Calculated properties

tetragonal GaAl2N3 (#119), neutral Ga antisite on the N site (next to 2 Al and 2 Ga), pure-element reservoirs, 54-atom supercell | DFT-PBEsol | energy of formation: 8.80 eV
SrCa3Ge2 (Pmc21), (110) surface, 4.3 Å film | hybrid DFT (HSE06) | computed band gap Eg: 0.00 eV